DFT results

compound & space group & method & remark & formation energy per atom [eV/atom] \\
\hline
Cu2TiO4 & Fd-3m & optB88-vdW & doubtful: it includes the strain energy of another functional's geometry & -1.74 \\
B$_{3}$AlN$_{3}$As & Pmm2 & RPA@r2SCAN & - & -0.63 \\
TaMo$_{3}$S$_{7}$Se & Cm & rVV10 & - & -0.96 \\
PdIn5 & P4/mmm & PET-OMat-S (machine-learned potential) & - & -0.18 \\